Simulation summary

| Crystal | Space group | Case | Theory | Surface energy per unit area [J m⁻²] | measured |
|---|---|---|---|---|---|
| orthorhombic HfNb2Mo intermetallic | #71 | (001) facet | r2SCAN meta-GGA | 2.37 | - |
| CuMg2GaS4 | Pmn21 | (100) surface | r2SCAN meta-GGA | 0.57 | - |
| orthorhombic yttrium molybdenum boride YMoB4 | #55 | (041) facet | r2SCAN meta-GGA | 2.48 | - |
| tetragonal hafnium zirconium germanide Hf2ZrGe2 | #127 | (210) facet | r2SCAN meta-GGA | 2.08 | - |
| triclinic Li4Ta3TeO12 | #1 | (1-10) facet | r2SCAN meta-GGA | 0.70 | - |
| rutile TiO2 | - | (110) facet | r2SCAN meta-GGA | 0.79 | TiO2 (rutile, P42/mnm): mean surface energy = 2.2 J/m² (surface enthalpy) |
| rhombohedral tantalum niobium carbide TaNb2C2 | #166 | (0001) facet | r2SCAN meta-GGA | 2.46 | - |
| rhombohedral strontium lanthanum niobium oxide Sr3LaNb3O12 | #146 | (10-17) facet | r2SCAN+rVV10 | 1.18 | - |
| orthorhombic SrMgIn2 intermetallic | #63 | (001) facet | r2SCAN+rVV10 | 0.67 | - |
| tetragonal MoGeSi | #107 | (001) facet | r2SCAN meta-GGA | 1.93 | - |
| rhombohedral magnesium cadmium telluride MgCdTe2 | #160 | (01-18) facet | r2SCAN+rVV10 | 0.42 | - |
| tetragonal SrPd2Zn2 intermetallic | #139 | (101) facet | r2SCAN meta-GGA | 1.05 | - |